DFT results

formula & space group & method & remark & E_mix (ref. Ga₃AlSb₄ and Ga₃AlAs₄, both Amm2) [meV/atom] \\
\hline
AlGa₃SbAs₃ & Amm2, #38 & r2SCANh & doubtful: it includes the strain energy of another functional's geometry & 47.24 \\